First-principles data

compound	case	theory	remark	result
a single Sn adatom at an A step (with a square microfacet) of Ni(111)	-	transition-state theory on r2SCAN+rVV10 with RPBE's prefactor	this method missed its lab check on barriers; only a scale, as the barrier is under 3 kT	k_terrace per path for hopping (T = 250 °C) 1e+11 s⁻¹; k_terrace per path for hopping (T = 400 °C) 1.8e+11 s⁻¹
nitrided SiO2 on the polar faces of 4H-SiC	Si atom (bonded to 1 H at 1.48 Å and 3 C at 1.88 Å; bonded to the added H; 0.8 Å into the 4H-SiC from the interface at the Si face (0001) of 4H-SiC) at an O vacancy with added 2 H (charge +2; 1.3 Å into the amorphous SiO2 from the interface at the Si face (0001) of 4H-SiC) in a stack	r2SCAN ΔSCF on HSE06 geometries	atoms' shifts narrowly missed their lab check; one small model of the interface; the frozen core made Si's shifts 12% too large in test molecules	Si 2p chemical shift relative to the same atom in the absence of the defect 0.36 eV